Calculated properties

r2SCAN predicts that the (1 2 0) face of orthorhombic Cu3GaS4 [P2221] has a work function of 5.82 eV. Boltzmann equation in r²SCAN predicts that HfZrO4 [P-4m2] has a share of the lattice thermal conductivity that is tunnelling between modes at 300 K by the Boltzmann equation in r2SCAN of 15.89 %, a ratio of the best direction's lattice thermal conductivity to the worst's at 300 K by the Boltzmann equation in r2SCAN of 1.32, a lattice thermal conductivity in its worst direction at 300 K by the Boltzmann equation in r2SCAN of 2.96 W/(m K), a mean width of the phonons, as a share of their frequency, at 300 K by the Boltzmann equation in r2SCAN of 7.08 %, a mean lattice thermal conductivity at 300 K by the Boltzmann equation in r2SCAN of 3.59 W/(m K) and a mean lattice thermal conductivity in r2SCAN at 300 K in grains of 20 nm of 3 W/(m K). r2SCAN gives tetragonal MgSc2TiN4 [P4/mmm] a volume of 10.6 Å³/atom. r²SCAN+DMFT at 600 K, paramagnetic, with an assumed rate for phonons gives rhombohedral Bi4Ru3IrO14 [R-3m] (double counting: following, bands: r2scan, kelvin: 600) (remark: with mostly assumed scattering) a resistivity at 600 K by DMFT of 142 μΩ cm. PBEsol predicts that tetragonal ScZrN2 [P4/mmm] has a bulk modulus of 243 GPa. PBEsol predicts that tetragonal V5NiSi2 [P-4m2] has a shear modulus of 85 GPa and a Young's modulus of 225 GPa. r2SCAN predicts that hexagonal DyMgGa [P-62m] has a phonon-limited resistivity at 300 K of 52.9 μΩ cm. PBEsol predicts that rhombohedral Sn5Sb6 [R-3m] has a phonon-limited resistivity at 300 K of 16.9 μΩ cm. r2SCAN gives orthorhombic Ca9Pd [Cmcm] a least plasma energy over polarisations of 2.49 eV, a ratio of the second-greatest to the greatest of the three principal plasma energies of 0.94, a share of sunlight that a flat surface absorbs of 25 %, a transmittance of daylight through a film 10 nm thick of 63 %, a plasmonic quality −ε1/ε2 at 633 nm of 1.91 and a reflectance at 633 nm of 76 %. r2SCAN gives cubic CsWO3 [Pm-3m] a density of 9.13 g/cm³, an energy above competing phases of 330 meV/atom, a cohesive energy of 5.42 eV/atom and a states at Fermi level of 0.22 per eV per atom. r²SCAN+rVV10 gives trigonal Mg2HgTe3 [P3m1] a density of 5.17 g/cm³, an energy above competing phases of 9 meV/atom and a cohesive energy of 2.71 eV/atom. HSE06 predicts that tetragonal AcCoC2 [P41] has a calculated band gap of 0.58 eV.